{"compound": "CaGa2ZrO6", "space_group": "R32", "method": "PBEsol", "orientationally averaged effective hole mass (harmonic average) [m₀]": 1.196}
{"compound": "6R-PbI2", "method": "PBE", "orientationally averaged effective hole mass (harmonic average) [m₀]": 0.822}
{"compound": "Al2AsSb", "space_group": "R3m", "method": "PBEsol", "orientationally averaged effective hole mass (harmonic average) [m₀]": 0.191}
{"compound": "Lu3NbO7", "space_group": "Cmcm", "system": "on the lattice of La3NbO7", "method": "PBE", "orientationally averaged effective hole mass (harmonic average) [m₀]": 1.851}
{"compound": "tetragonal perovskite LiLaTi2O6", "method": "PBE", "remark": "doubtful", "orientationally averaged effective hole mass (harmonic average) [m₀]": 1.264}
{"compound": "HfSnS4", "space_group": "P3m1", "system": "+2.25% shear strain between [1-100] and [11-20]", "method": "rev-vdW-DF2", "remark": "doubtful", "orientationally averaged effective hole mass (harmonic average) [m₀]": 0.840}
{"compound": "trigonal YGe2SbTe5", "space_group": "P3m1, no. 156", "system": "at 1 GPa", "method": "PBE", "orientationally averaged effective hole mass (harmonic average) [m₀]": 0.131}
{"compound": "trigonal CdZnSSe", "space_group": "P3m1, no. 156", "system": "+1.5% biaxial strain in the (0001) plane", "method": "PBEsol", "orientationally averaged effective hole mass (harmonic average) [m₀]": 0.293, "strain-induced change in total energy [meV per atom]": 3.020, "average in-plane stress (σxx + σyy)/2 (tensile > 0) [GPa]": 1.513}
{"compound": "spinel MgGa2O4", "method": "LDA", "remark": "doubtful", "orientationally averaged effective hole mass (harmonic average) [m₀]": 1.435}
{"compound": "rhombohedral MgZnO2", "space_group": "R-3m, no. 166", "method": "r2SCAN", "remark": "doubtful", "orientationally averaged effective hole mass (harmonic average) [m₀]": 1.189}
{"compound": "willemite-II Si3N4", "system": "+2.4% uniaxial strain along [111]", "method": "PBE", "remark": "doubtful", "orientationally averaged effective hole mass (harmonic average) [m₀]": 1.332, "strain-induced change in total energy [meV per atom]": 8.231}
{"compound": "trigonal Ga8Te2Se5S", "space_group": "P3m1, no. 156", "system": "-1.5% uniaxial strain along [11-20], other dimensions held", "method": "PBE+D3(BJ)", "orientationally averaged effective hole mass (harmonic average) [m₀]": 0.265, "strain-induced change in total energy [meV per atom]": 1.811, "longitudinal stress in uniaxial tension (+) or compression (−) [GPa]": -1.388}